DFT results

Crystal	Space group	Case	Theory	Result
baddeleyite-type NbNO	No. 14	+1.5% uniaxial deformation along [001]	PET-MAD-S 1.6 (machine-learned potential)	energy relative to the unstrained cell 3.082 meV/atom; uniaxial stress, positive in tension 6.029 GPa
ScAlN₂	No. 156	-	PET-MAD-S 1.6 (machine-learned potential)	formation energy -1.69 eV per atom
CdGeI₆	-	freestanding sheet	r2SCAN meta-GGA	electron affinity 5.76 eV
stannite Cu₂HgSiTe₄	-	+1.5% uniaxial deformation along [110]	PW91	calculated band gap 0.00 eV